With r²SCAN, we obtain for magnesium replacing silicon (Mg_{Si}) (site 3 of 7) in 21R-silicon carbide (R3m) (14.3% Mg) an a-axis lattice constant of 3.079 Å, a cell parameter along the c axis of 55.56 Å, an average of the 4 shortest interatomic distances from the doping site of 2.191 Å and a change in cell volume per atom of 5.106 %. Calculations on Be6NiZn (R-3m) with r²SCAN yield an a-axis lattice constant of 3.677 Å and a cell parameter along the c axis of 18.18 Å. Calculations on Sc6ZnTe2 (P-62m) with r²SCAN yield an a-axis lattice constant of 7.753 Å, a cell parameter along the c axis of 3.859 Å, a density of 4.880 g/cm³, an average nearest-neighbor distance of 2.889 Å and a min. internuclear distance of 2.712 Å. With r²SCAN, we obtain for Ta6Nb5 (C2/m) an a-axis lattice constant of 13.68 Å, a cell length b of 4.682 Å, a cell parameter along the c axis of 7.175 Å, a density of 12.97 g/cm³, an average nearest-neighbor distance of 2.824 Å and a conventional unit cell angle β of 120.2 deg.